Simulation summary

| crystal | space group | system | functional | remark | result |
|---|---|---|---|---|---|
| otherwise clean Si(001)-2×1 | - | reaction Si2H5* → SiH(SiH3)* + H* (decomposition of an adsorbed fragment; the group's H moves to a surface Si atom that is two bonds from its site, and its Si atom bonds to a surface Si atom that is two bonds from its site) at the two atoms of one dimer (Si-Si2H5 and Si-H), 2.36 nm² cell | HSE06-D3(BJ)//r2SCAN+rVV10 | not checked against measurements; a bare dimer is flat rather than buckled in some state; its electronic state is in doubt | ΔE_rxn, product at the best site found -0.76 eV |
| PH3 adsorbed on a free monolayer of h-BN | - | coverage 0.74 per nm², intact | r2SCAN+rVV10 | - | surface distortion energy 0.00 eV; E(adsorbate in adsorbed geometry) − E(relaxed free adsorbate) 0.00 eV; interaction energy of the deformed adsorbate and surface -0.19 eV; Ec^nl contribution to E_ads -0.11 eV; ΔZPE_ads 0.03 eV; harmonic wavenumber of the highest-frequency adsorbate mode 2398 cm⁻¹ |
| gaseous NiCl | - | name: nickel monochloride | r2SCAN-D4//ωB97X-D3(BJ) | not checked against measurements; not a one-electron transition, so may not be a spectrum's first strong band | vertical electron affinity EA_v 1.62 eV |
| 4H-SiC | P63mc | Mn on Si's site, on the quasi-cubic site of Si, net spin 3 μB at charge 0 and 4 μB at charge -1 | DFT-HSE06 | - | trap level Et − Ev (0/-1) 1.51 eV; trap depth Ec − Et (0/-1) 1.63 eV |
| Cl at the coincidence interface of Mo(110) with O-terminated α-quartz SiO2(0001) | - | substituting for Mo 0.4 Å from the interface plane, towards the SiO2, one solute atom per 1.19 nm², matched at 17:6 surface cells, rotated by 4.7°, SiO2 strained by -0.9% and -4.3% | DFT-r2SCAN | not checked against measurements; an idealized interface, with no sites tried inside the SiO2; the partner has distorted; the solute relaxes over 1 Å off that site | segregation energy from substitutional solution in bulk molybdenum (negative when the solute is bound) -4.37 eV |
| dangling bond on a silicon atom with two Si and one O nearest neighbors, in the vicinity of the HfSiO₄/Si(001) interface | - | 0.6 Å into the Si from interface 2, the lower (001) face of Si against HfSiO4, Fermi level at the VBM of Si, against H2 molecules | DFT-HSE06 | one site in one model; a nearby site is lower; a lower state of another sort isn't counted; not checked against measurements | formation energy of the charge state -1 defect from the hydrogen-passivated site 2.37 eV |
| gaseous WF5(NHMe)⁺ | - | doublet, cation of: pentafluoro(methylamido)tungsten | ωB97X-D3(BJ) | the ion is at best metastable | maximum F-W-N angle 180 ° |
| second transition state in the aqueous cleavage of the Ge-Ge bond of Ge(GeH3)(OH)2-GeH3 (a cluster model of germanium) by water (helped by ethylenediamine) | - | 3 further explicit waters, etchant at 1 mol/L, associative path; at this point: Ge-Ge breaks | B3LYP-D4/C-PCM | - | internuclear distance of the scissile Ge–Ge bond to the leaving group 3.193 Å; imaginary frequency (absolute value) 70 cm⁻¹ |
| gaseous LuBr2⁺ | - | singlet, cation of: lutetium dibromide | ωB97X-D3(BJ) | - | vibrational wavenumber in the harmonic approximation (mode 1 out of 3, lowest first) 56 cm⁻¹; vibrational wavenumber in the harmonic approximation (mode 2 out of 3, lowest first) 277 cm⁻¹; vibrational wavenumber in the harmonic approximation (mode 3 out of 3, lowest first) 299 cm⁻¹ |
| CpH adsorbed on Mo/N-terminated β-Mo2N(001) | - | - | rev-vdW-DF2 | this method missed its lab check on binding energies | harmonic ΔG_ads at 200 °C, 10 Pa -1.34 eV; harmonic ΔG_ads at 300 °C, 10 Pa -1.05 eV; harmonic ΔG_ads at 400 °C, 10 Pa -0.76 eV |
| single Cu adatom on Mg-substituted Ta(110) (Mg in 1/4 of the top layer) | - | - | transition-state theory on RPBE with r2SCAN+rVV10's prefactor | not checked against measurements; the added element's arrangement is assumed | adatom hop rate per path along the easy diffusion direction at 25 °C 8.4 s⁻¹; adatom hop rate per path along the easy diffusion direction at 100 °C 1700 s⁻¹; adatom hop rate per path along the easy diffusion direction at 250 °C 740000 s⁻¹; adatom hop rate per path along the easy diffusion direction at 400 °C 2.2e+07 s⁻¹ |
| amorphous In-Ga oxide (In:Ga = 1:1) | - | In atom (neighbours O at 2.09, 2.09, 2.10, 2.13 and 2.15 Å; nearest metal Ga at 3.20 Å; 2.33 Å from the defect) at an O vacancy (charge +2; the missing O was bonded to 3 In and 1 Ga; nearest metals Ga at 2.0 Å, In at 2.3 Å, In at 2.5 Å, In at 2.7 Å and In at 3.3 Å) | HSE06 on r2SCAN geometries | such values missed their lab check, which had only other elements; a learned potential made the glass | ¹¹⁵In quadrupolar coupling constant C_Q 317 MHz; η (EFG) 0.53 |
| clean Mo(110) | - | inhibitor layer of imidazole (bound by imidazole → C3H3N2* + ½ H2), cell footprint 1.54 nm² | optB88-vdW//r2SCAN+rVV10 | r2SCAN+rVV10 missed its lab check on layers' densities and losses | stepwise reaction energy per added molecule for a coverage increase from 3.9 to 4.6 molecules/nm² -1.24 eV; stepwise reaction energy per added molecule for a coverage increase from 4.6 to 5.2 molecules/nm² -1.17 eV; stepwise reaction energy per added molecule for a coverage increase from 5.2 to 5.9 molecules/nm² -0.55 eV; stepwise reaction energy per added molecule for a coverage increase from 5.9 to 6.5 molecules/nm² 0.67 eV |
| hydroxylated α-Al₂O₃(0001) slab bearing 15.3 bridging OH per square nanometer of surface | - | band of the rock of CH3 bonded to Si (the 2nd highest in wavenumber of 3 such; 2 modes per cell) at the reacting site after the step O-H* + SiMe3(NMe2) → O-SiMe3* + HNMe2, cell covering 1.4 square nanometres | rev-vdW-DF2 | not checked against measurements; the product may have lower forms | IIR per cell (E ⊥ surface) 7.6 km/mol |
| gaseous BMe3(C2H4) | - | - | PBE0-D3(BJ) | - | shortest B-C distance, centre to ligand 1.569 Å; maximum centre–ligand B–C bond distance 3.484 Å; intrinsic atomic orbital charge on the central B 0.41 e; central-atom B charge from Bader charge analysis 2.01 e |
| wurtzite Al₀.₆₇Sc₀.₃₃N(0001) capacitor with short-circuited Rh(111) electrodes | - | 8-cation-plane alloy film, zigzag-chain minority-cation order, Rh (fcc) strained to match, abrupt contacts, single-domain state, planes indexed from the contact P points away from | r2SCAN+rVV10 | not checked against measurements | plane-resolved DOS at E = EF in cation plane no. 1 0.030 per eV per cation; plane-resolved DOS at E = EF in cation plane no. 2 0.0042 per eV per cation; plane-resolved DOS at E = EF in cation plane no. 3 0.00047 per eV per cation; plane-resolved DOS at E = EF in cation plane no. 4 0.00011 per eV per cation; plane-resolved DOS at E = EF in cation plane no. 5 0.00029 per eV per cation; plane-resolved DOS at E = EF in cation plane no. 6 0.0012 per eV per cation |
| one added water molecule (whole or as two hydroxyls) in amorphous Ga2O3 | - | at a site beside a void where it rests at charge 0 as a whole molecule, with O bonded to Ga at 2.20 Å, Fermi level at the conduction band minimum, against water vapour | DFT-HSE06 | a learned potential made the glass; not checked against measurements, and a related check on crystals missed; without dispersion; one site in one model | E^f (q = 0) -0.03 eV |
| bare C54-TiSi2(001) | - | surface Ti atom (bonded to 7 Si, and to F of the adsorbate; level with the adsorbate-free surface's top heavy atom) beside intact adsorbed SiF4, coverage 0.64 per nm² | r2SCAN+rVV10 | the thin slab distorts; the surface is metastable, as it has a lower form; a bond of the surface opens | d_min(Ti–Si) 2.58 Å; longest Ti–Si bond length 2.88 Å; titanium–fluorine bond distance to the adsorbate 2.02 Å |
| β-Si3N4(0001) with 6.0 NH2 and 6.0 NH per nm² | - | Cl atom (in Cl5Si2; bonded to Si; one of 5 alike) of the adsorbed product of the step N-H* + Si2Cl6 → N-Si(SiCl3)Cl2* + HCl (SiCl3 = trichlorosilyl), coverage 0.67 per nm² | r2SCAN ΔSCF on r2SCAN+rVV10 geometries | its lab check passed, but had no case like this; the product may have lower forms | Cl 2p3/2 XPS peak position on a binding-energy scale zeroed at the adsorbate-free surface's vacuum level and calibrated with one measured line 204.73 eV |
| O_i in amorphous InGaZnO₄ with a low mass density of 5.53 g/cm³ | - | at a site where it rests at charge 0 as a peroxide ion, with O bonded to Ga at 1.86 Å, and O bonded to Zn at 2.12 Å, Zn at 2.14 Å, In at 2.22 Å, Fermi level at the conduction band minimum, against ½O2 | DFT-HSE06 | a learned potential made the glass; not checked against measurements, and a related check on crystals missed; a single hole may be bound too weakly; one site in one model | E^f (q = -1) 0.73 eV |
| hydroxylated MgO(111), with 13.1 bridging OH per nm² | - | band of the O-H stretch of weakly hydrogen-bonded OH bonded to Hf and three Mg (2 modes per cell) at the reacting site after the step O-H* + HfCl4 → O-HfCl3* + HCl, cell covering 0.9 square nanometres | r2SCAN+rVV10 | such values missed their lab check in r2SCAN+rVV10; the product may have lower forms | intensity-weighted mean harmonic frequency 3681 cm⁻¹; harmonic vibrational frequency upon H-to-D isotopic substitution 2679 cm⁻¹ |
| aqueous conversion of [Ta(C4H2O4)(OH)3(H2O)] (octahedral, singlet, ligand bound by 2 carboxyl O) to [Ta(C4H3O4)(OH)4(H2O)] (octahedral, singlet, ligand bound by 1 carboxyl O, protonated at carboxyl O) | - | balanced by liquid water; ligand, in any protonation state: maleate | r2SCAN-D4/SMD//B3LYP-D4 with no outer waters | not checked against measurements | ΔG° at 25 °C -5.3 kJ/mol |
| clean Ru(0001) | - | reaction MoCl5 → MoCl4* + Cl* at a full inhibitor layer of pyridine (bound by pyridine → pyridine*; 2.5 per nm²), cell footprint 1.57 nm² | r2SCAN+rVV10 | not checked against measurements; includes a rearrangement of the surface; the inhibitors move aside, over an unknown barrier | ETS relative to the separated reactants -4.27 eV; TS energy on the inhibited surface relative to that on the uninhibited surface, each at its best site 1.55 eV; adsorbed-product state energy with respect to the isolated reactants -4.57 eV |
| loss of neutral CO from Ir(CO)₂(NO)⁻ to form Ir(CO)(NO)⁻ in the gas phase | - | - | ωB97M-V//ωB97X-D3(BJ) | not checked against measurements; spin-contaminated | ΔE_diss(0 K) 2.22 eV |